DFT results

Ir3 Ni1 Si2 [P-4m2], neutral point defect Ir_Si, vs. pure elements, 24 atoms/cell; r2SCAN+rVV10; formation energy: 3.70 eV